Computed values

formula	method	remark	result
Zn/BAs(001) Schottky contact	r2SCAN with HSE06 band edges	this method failed a lab check: a barrier's change between two contacts on one III–V crystal; this method failed a lab check: a barrier's change between two nitrides or other such compounds on Si or Ge	electron injection barrier 1.36 eV; hole injection barrier 0.40 eV
Pm-3m VIr3(111) on P63/mmc BN(0001)	r2SCAN+rVV10 with HSE06 band edges	this method failed a lab check: a barrier's change between two metals on one substrate	electron injection barrier 3.56 eV; hole injection barrier 1.96 eV
AuAl2 on ZnO(10-10)	r2SCAN with HSE06 band edges	this method failed its lab check	electron injection barrier -0.35 eV; hole injection barrier 2.84 eV
amorphous Nb$_{0.9}$Hf$_{0.1}$O$_{2.45}$/GaN interface	r2SCAN with hybrid band edges	a learned potential made the glass; this method failed a lab check: barrier for electrons	conduction-edge offset (Nb$_{0.9}$Hf$_{0.1}$O$_{2.45}$ relative to GaN) 0.865 eV